Calculated properties

crystal	symmetry	system	theory	mean distance to the nearest neighbour [Å]	distance between the film's outermost nuclei [Å]	shortest distance between two atoms [Å]
FeCo4Pt5	Pmmm	(110) surface, 4.3 Å film	r2SCAN meta-GGA	2.557	2.292	2.546
Na2AgAsS4	I-4	(100) surface, 7.0 Å film	HSE06 hybrid DFT	2.369	6.292	2.132